DFT results

| crystal | space group | system | functional | remark | surface energy [J/m²] |
|---|---|---|---|---|---|
| MgAg₂GeTe₄(101) surface | I-4 | - | r2SCAN+rVV10 | - | 0.41 |
| Na₄C₃N₄(301) surface | I-42d | - | r2SCAN | perhaps lowered by a distortion | 0.18 |
| AgCu₃Mg₄Sb₄(100) surface | I-4c2 | - | r2SCAN+rVV10 | may be polar | 0.83 |
| BeAu₂(001) surface | I4/mmm | - | LDA | - | 1.12 |
| RbGaSb4 | Pnma | (101) surface | r2SCAN+rVV10 | - | 0.56 |
| CuSi₂BAs₄(102) surface | I-4 | - | r2SCAN | may be polar | 0.81 |
| Mo₂CH(01-11) surface | P-3m1 | same orientation, cut at a different position | r2SCAN | - | 0.71 |
| Zr3B4N | R-3m | (01-15) surface | PBEsol | - | 2.86 |